crystal & space group & functional & Eb (hydrogenic donor) [meV] & effective Bohr radius of a hydrogenic donor [Å] & static dielectric constant for point-charge screening \\
\hline
GaSiSe & No. 166 & DFT (PBEsol) & 13.7 & 48.7 & 10.7 \\
MgHgZn₂Se₄ & No. 121 & r2SCAN+rVV10 & 16.6 & 40.5 & 10.7 \\
rock-salt scandium nitride & - & DFT (r2SCAN) & 1.8 & 76.3 & 50.0 \\
Ag₂HgGeTe₃S & No. 1 & r2SCAN+rVV10 & 6.3 & 72.3 & 15.7 \\
DyGaO₃ (dysprosium orthogallate) & No. 62 & DFT (r2SCAN) & 23.2 & 16.4 & 18.7 \\
ZnInAsTe & R3m & r2SCAN+rVV10 & 4.5 & 124.2 & 12.9 \\
NaSr₄B₃N₆ & No. 229 & DFT (r2SCAN) & 50.7 & 11.8 & 12.1 \\
MgMoN₂ & No. 194 & DFT (r2SCAN) & 65.8 & 6.7 & 15.0 \\
Ca₂CdSe₃ & No. 9 & r2SCAN+rVV10 & 96.9 & 10.8 & 7.0 \\
Cu₂HgSiSe₃S & No. 8 & DFT (r2SCAN) & 5.6 & 83.0 & 15.4 \\
Cd5Te4Se & Imm2 & r2SCAN+rVV10 & 11.6 & 59.1 & 10.5 \\
LaSbS₃ & No. 14 & r2SCAN+rVV10 & 114.0 & 4.01 & 16.3 \\
KBi₂CuS₄ & No. 36 & DFT (r2SCAN) & 2.5 & 46.6 & 65.4 \\
Mg₃SeS₂ & No. 9 & r2SCAN+rVV10 & 96.2 & 11.8 & 6.4 \\
Ca₃Si₂O₇ (tricalcium disilicate) & No. 46 & DFT (r2SCAN) & 158.0 & 5.8 & 8.4 \\
AlSiSe & No. 166 & DFT (r2SCAN) & 163.4 & 5.48 & 8.1 \\
inverse spinel Zn2SnO4 & Imma & DFT (r2SCAN) & 33.1 & 19.7 & 10.9 \\
magnesium scandium selenide spinel & - & DFT (r2SCAN) & 39.9 & 12.3 & 14.6 \\
SiAs₄Se₈ & No. 216 & r2SCAN+rVV10 & 4.2 & 62.2 & 27.4 \\
CuHg2AlTe4 & I-4 & r2SCAN+rVV10 & 2.5 & 167.4 & 16.9 \\
ThOS (thorium oxysulfide) & No. 129 & DFT (r2SCAN) & 14.9 & 19.4 & 24.6 \\
HgIn₂Te₄ & No. 121 & r2SCAN+rVV10 & 6.4 & 78.1 & 14.4 \\
Ag2S & Cmcm & DFT (r2SCAN) & 31.9 & 18.7 & 12.0 \\
Mg₃CdSe₄ & No. 215 & r2SCAN+rVV10 & 55.0 & 18.1 & 7.3 \\